Computed values

crystal; space group; case; functional; computed maximum gap around the Fermi energy [eV]; computed energy of the lowest unoccupied state relative to the highest occupied state [eV]
KInP; C2/m; Ba substituting for K, 1 in 12; vdW-DF2; 0.414; 0.000
Cd4ZnS3Se2; Cm, monoclinic; neutral selenium monovacancy (next to 4 Cd), 30-atom simulation cell; DFT-r2SCAN; 1.863; 1.863